{"formula": "bare RuAl(110)", "case": "O atom (in C5CrO5; bonded to C and Cr) of reacted Cr(CO)6 (split into C5CrO5 (on Al and Ru) and CO (on Al and Ru)), coverage 1.00 per nm²", "xc": "r2SCAN+rVV10", "remark": "other products may be lower", "d(O–C) [Å]": 1.22, "d(O–Cr) [Å]": 2.21, "height relative to the topmost heavy atom of the surface before adsorption [Å]": 2.7}
{"formula": "InGaZnO₄ with an amorphous structure", "case": "Ga atom (bonded to 5 O at 1.88 to 2.04 Å), defect-free, melt-quenched sample 7", "xc": "HSE06 on r2SCAN geometries", "remark": "such values missed their lab check; a learned potential made the glass", "C_Q(⁷¹Ga) [MHz]": -16.0}
{"formula": "hydrogen interstitial in a-Ga₂O₃", "case": "independent structural model 6 with 180 atoms", "xc": "HSE06 (relaxed in HSE06) + transition-state theory with r2SCAN prefactors", "remark": "a learned potential made the glass; the activation energy is too high, to judge by measurements", "defect diffusivity at 100 °C in charge state +1, as log10(D in cm²/s)": -23.1, "defect diffusivity at 200 °C in charge state +1, as log10(D in cm²/s)": -18.7, "defect diffusivity at 300 °C in charge state +1, as log10(D in cm²/s)": -15.8, "defect diffusivity at 400 °C in charge state +1, as log10(D in cm²/s)": -13.7}
{"formula": "am-SiO₂ with a surface OH concentration of 4.1 per nm²", "case": "C atom (in C7H20NSi, which has no bond to the surface; bonded to 3 H and C; one of 2 alike) of reacted SiMe3(NEt2) (turned into C7H20NSi (with H from the slab, with no bond to the surface)), adsorbate coverage of 0.69 per nm²", "xc": "r2SCAN+rVV10", "remark": "one small patch, and a learned potential made the glass; the surface is metastable, as it has a lower form; other products may be lower", "d(C–H) [Å]": 1.09, "C-C bond distance [Å]": 1.52, "height relative to the topmost heavy atom of the surface before adsorption [Å]": 2.4}
{"formula": "aqueous cleavage of the Si-Si bond of SiH2(OH)-SiH2BH3⁻ (a cluster model of boron-doped silicon) by OH⁻", "case": "3 additional explicit H₂O, etchant at 1 mol L⁻¹, associative reaction path", "xc": "PBE0-D3(BJ)/SMD//B3LYP-D4", "remark": "this method missed its lab check; continuum solvation is poor at so high a charge", "Gibbs free energy of the reactant complex relative to the separated reactants at 25 °C [kJ/mol]": 1.4, "relative Gibbs energy of TS1 (Si-O bond forming and H transfer, 25 °C, separated reactants taken as zero) [kJ/mol]": 51.9, "free energy of intermediate 1 (adduct) at 25 °C with respect to the separated reactants [kJ/mol]": 40.1, "free energy of the Si–Si cleavage transition state TS2 at 25 °C relative to the reactants at infinite separation [kJ/mol]": 94.5, "ΔG(IM2) relative to isolated reactants (bond cleaved, new group on central atom, T = 25 °C) [kJ/mol]": 66.4, "G(TS3, H transfer) − G(isolated reactants) at 25 °C [kJ/mol]": 66.0}
{"formula": "amorphous In-Ga-Zn oxide (In:Ga:Zn = 1:3:2)", "case": "O atom (neighbours Ga at 1.85 Å (which has 4 O), Ga at 1.88 Å (5 O), In at 2.18 Å (5 O); 2.32 Å from the defect) at interstitial H (charge 0; as H on metal; nearest metals In at 2.2 Å, Ga at 2.7 Å, Ga at 2.9 Å, Zn at 3.0 Å and Zn at 3.0 Å)", "xc": "HSE06 on r2SCAN geometries", "remark": "a learned potential made the glass; this form is never the stable one in HSE06", "one-third of the trace of the ¹⁷O hyperfine tensor [MHz]": -24.9, "¹⁷O hyperfine coupling A_xx (smallest-magnitude principal value) [MHz]": -12.4, "intermediate-magnitude principal value of the ¹⁷O hyperfine tensor [MHz]": -12.9, "largest-magnitude ¹⁷O A-tensor principal component [MHz]": -49.4}
{"formula": "70° asymmetric grain boundary (10 6̄ 4̄ 1)/(8 6̄ 2̄ 9̄) containing C solute atoms in close-packed hexagonal Ru", "case": "lowest-lying configuration found, 3.97 solute atoms nm⁻²", "xc": "LAK + Landauer transport", "remark": "the same calculation in r2SCAN missed its lab check on pure metals' clean boundaries; the solute changed the boundary's structure", "added area-specific resistance vs. the undoped boundary [fΩ m²]": 0.018, "RA [fΩ m²]": 0.783, "1 − T̄ for electrons incident from the (10 6̄ 4̄ 1) grain (T̄ = mean transmission probability) [%]": 52.5, "1 − T̄ for electrons incident from the (8 6̄ 2̄ 9̄) grain (T̄ = mean transmission probability) [%]": 58.2, "Landauer G/A [×10¹⁵ S/m²]": 0.7059}
{"formula": "a-In–Ga–Zn–O with cation ratio In:Ga:Zn = 4:2:3", "case": "O atom (bonded to 1 In, 1 Ga and 1 Zn; 2.97 Å from the defect) at interstitial H (charge -1; as H on metal; nearest metals In at 1.9 Å, In at 2.1 Å, In at 3.0 Å, Zn at 3.3 Å and Ga at 3.6 Å)", "xc": "LAK on r2SCAN geometries", "remark": "such values missed their lab check; a learned potential made the glass; usually not the lowest form at this charge; the sign means little, as η is near 1", "¹⁷O C_Q [MHz]": 4.35}
{"formula": "HfZrO4", "sg": "Pc", "case": "C on O's site next to Si on Hf's site, an ordered alloy, in its lowest form at each charge", "xc": "r2SCAN meta-GGA", "remark": "not checked against measurements", "minimum principal component of the elastic dipole tensor, charge state +2, Fermi level at the valence band maximum (positive for expansion) [eV]": -11.4, "second-largest principal value of the elastic dipole tensor P_ij at q = +2 with the Fermi level at the valence band edge (positive sign for expansion) [eV]": -0.6, "largest principal value of the elastic dipole tensor in charge state +2 with the Fermi level at the VBM (positive for lattice expansion) [eV]": 2.8}
{"formula": "gas-phase reaction Mo(acac)3 → Mo(CH3C(O)CHC(CH2)O)(acac)2 + H", "case": "acac: acetylacetonate", "xc": "a collision-limit estimate on ωB97M(2)//PBE0-D3(BJ) with Lindemann falloff", "remark": "not checked against measurements", "common logarithm of an upper bound to k in s⁻¹ at 300 °C, N₂ bath gas at 100 Pa": -15.0}
{"formula": "gallium(III) arsenide (GaAs)", "sg": "F4̄3m, #216", "case": "Si_As at the Ga core of the 90° Shockley partial dislocation, Burgers vector 1/6⟨112⟩, line along ⟨110⟩, glide plane (111), core structure: glide set, with the double-period reconstruction, one defect per 16.0 Å of line", "xc": "HSE06 on r2SCAN geometries", "remark": "not checked against measurements", "most stable charge state at the dislocation core with the Fermi level at mid-gap [e]": 1, "equilibrium charge state q in the bulk for E_F = E_VBM + E_g/2 [e]": -1}
{"formula": "yttrium-doped TiO₂ anatase with interstitial hydrogen (1 Y in place of Ti and 1 H_int in 8 formula units)", "case": "lowest-energy configuration found, zero stress, space group P1", "xc": "DD-PBE0 on r2SCAN+rVV10 geometries", "remark": "not checked against measurements", "theoretical E_g [eV]": 3.78}
{"formula": "complexation of aqueous [Zr(OH)₄(H₂O)₂] by C₂H₂O₄ to form [Zr(C₂O₄)(OH)₂(H₂O)₃] with loss of H₂O", "case": "ligand, in any protonation state: oxalate", "xc": "DLPNO-CCSD(T)/CBS//B3LYP-D4 plus ωB97M-V/SMD solvation with no outer waters", "remark": "not checked against measurements, and ωB97M-V/SMD's mean absolute error on binding constants is 8.1 log units", "log_10 K (25 °C)": 15.7}
{"formula": "a-In–Ga–Zn–O with cation ratio In:Ga:Zn = 5:1:6", "case": "Zn atom (bonded to 4 O; 3.15 Å from the defect) at an O vacancy holding one H (charge -1; as H on metal; the missing O was bonded to 1 In, 1 Ga and 1 Zn; nearest metals In at 1.7 Å, In at 2.0 Å, In at 2.3 Å, Zn at 2.3 Å and Zn at 3.7 Å)", "xc": "r2SCAN meta-GGA", "remark": "such values missed their lab check; a learned potential made the glass; the structure isn't a minimum in HSE06; metals trap two of the electrons, and in HSE06 such forms are almost never as stable as charge +1", "QCC C_Q for Zn-67 [MHz]": 41.9, "EFG tensor asymmetry": 0.53}
{"formula": "LuAuAl", "sg": "P6̄2m, #189", "case": "DFT-r2SCAN optimised crystal structure", "xc": "r2SCAN + SOC", "average Fermi velocity [×10⁵ m/s]": 5.17}
{"formula": "one Na atom on free-standing graphene with a six-atom hole (one ring) whose 6 rim atoms each carry one H", "case": "where it lands, in a periodic sheet of 72 atoms", "xc": "r2SCAN+rVV10", "work function Φ from the vacuum level on the atom's side [eV]": 2.69}